Q: What does TM give for a neutral silicon-site vacancy (V_Si) (next to 1 Ge, 4 Si, 1 Ta and 4 W) in TaWGeSi3 [P4mm] (24-atom cell, from the pure elements) (remark: doubtful: it includes the strain energy of another functional's geometry)?
A: The E_f is 3.69 eV.

Q: What does TM give for the neutral phosphorus self-interstitial (P_i) in ordered In0.25Al0.75P [P-4m2] (64-atom cell, from the pure elements) (remark: doubtful: it includes the strain energy of another functional's geometry)?
A: The E_f is 2.96 eV.

Q: What does r²SCAN give for a neutral scandium-site vacancy (V_Sc) in ScCo2In [P4/mmm] (32-atom cell, from the pure elements)?
A: The E_f is 4.11 eV.

Q: What does SevenNet-0 (machine-learned potential) give for neutral rhodium on the bismuth site (Rh_Bi) in MgRh2BiO6 [R3] (40-atom cell, from the pure elements)?
A: The E_f is 1.15 eV.

Q: What does r²SCAN give for neutral magnesium on the nickel site (Mg_Ni) (site 4 of 4) in MgZr3Ni8 [Cm] (36-atom cell, from the pure elements)?
A: The E_f is 1.32 eV.

Q: What does AM05 give for a neutral mercury-site vacancy (V_Hg) in ordered HgS0.5Se0.5 [I-42d] (32-atom cell, from the pure elements) (remark: doubtful: it includes the strain energy of another functional's geometry)?
A: The E_f is 3.10 eV.

Q: What does MACE-MPA-0 (machine-learned potential) give for a neutral Cd vacancy (next to 1 S and 3 Te) in Mg3Cd3S4Te2 [P3m1] (48-atom cell, from the pure elements)?
A: The E_f is 1.59 eV.

Task: estimate the r2SCAN+D3(BJ) result for a neutral selenium-site vacancy (V_Se) (site 1 of 5) in In2Ga2Se5Te [P1] (30-atom cell, from the pure elements).
Answer: E_f 1.11 eV

Q: What does SevenNet-l3i5 (machine-learned potential) give for neutral titanium on the tellurium site (Ti_Te) (next to 3 Mn) in TiMnTe4 [P-3m1] (24-atom cell, from the pure elements) (remark: doubtful: it includes the strain energy of another functional's geometry)?
A: The E_f is 1.03 eV.

Q: What does optB86b-vdW give for a neutral Ru-on-Ir antisite in RuIrO4 [Cmmm] (24-atom cell, from the pure elements) (remark: doubtful: it includes the strain energy of another functional's geometry)?
A: The E_f is -0.78 eV.

Q: What does mBEEF give for neutral copper on the platinum site (Cu_Pt) in Pt2NiCu5 [Pmmm] (32-atom cell, from the pure elements) (remark: doubtful: it includes the strain energy of another functional's geometry)?
A: The E_f is 0.60 eV.

Task: estimate the LDA result for the neutral barium self-interstitial (Ba_i) in BaCrSeO6 [C2] (27-atom cell, from the pure elements) (remark: doubtful: it includes the strain energy of another functional's geometry).
Answer: E_f -1.90 eV

Task: estimate the HSE result for a neutral Se interstitial in Co5Se8 [I-4m2] (26-atom cell, Co-rich) (remark: doubtful: it includes the strain energy of another functional's geometry).
Answer: E_f 1.83 eV

Task: estimate the HSE result for a neutral Y-on-Zn antisite (14-fold site) in MgY3Zn4 [R-3m] (32-atom cell, from the pure elements) (remark: doubtful: it includes the strain energy of another functional's geometry).
Answer: E_f 2.13 eV

Q: What does GGA-PBEsol give for a neutral barium-site vacancy (V_Ba) in BaPdBiSb [P21/m] (32-atom cell, from the pure elements)?
A: The E_f is 3.50 eV.

Q: What does HSE give for a neutral nickel-site vacancy (V_Ni) in NbIrNi4 [F-43m] (24-atom cell, from the pure elements) (remark: doubtful: it includes the strain energy of another functional's geometry)?
A: The E_f is -1.53 eV.

Task: estimate the MACE-MPA-0 (machine-learned potential) result for a neutral aluminum-site vacancy (V_Al) (site 3 of 3) in Rh4PtAl5 [P4/mmm] (40-atom cell, from the pure elements).
Answer: E_f 2.53 eV

Task: estimate the vdW-DF3-opt1 result for a neutral selenium-site vacancy (V_Se) (next to 6 In) in In2Bi2Se5 [P-3m1] (36-atom cell, from the pure elements) (remark: doubtful).
Answer: E_f 1.42 eV

Task: estimate the r²SCAN result for a neutral silver-site vacancy (V_Ag) in Ba2AgZn4Ge3 [P-4m2] (40-atom cell, from the pure elements).
Answer: E_f 0.04 eV

Task: estimate the MACE-MPA-0 (machine-learned potential) result for a neutral oxygen interstitial defect (O_i) in Y6PtIn2 [P-62m] (27-atom cell, from the pure elements).
Answer: E_f -5.72 eV

Task: estimate the r²SCAN result for a neutral Au-on-K antisite in RbKAuSb [P21/m] (32-atom cell, from the pure elements).
Answer: E_f 0.93 eV

Task: estimate the r²SCAN result for a neutral C vacancy (next to 3 Hf and 3 Zr) in Hf2ZrC3 [C2/m] (24-atom cell, from the pure elements).
Answer: E_f 1.73 eV

Q: What does PET-OMAD-S (machine-learned potential) give for a neutral hafnium-site vacancy (V_Hf) in HfInSe2 [R3m] (28-atom cell, from the pure elements)?
A: The E_f is 2.54 eV.

Task: estimate the mBEEF result for a neutral gallium-site vacancy (V_Ga) (site 2 of 2) in In5Ga2P3Sb4 [Cm] (42-atom cell, from the pure elements) (remark: doubtful: it includes the strain energy of another functional's geometry).
Answer: E_f 1.87 eV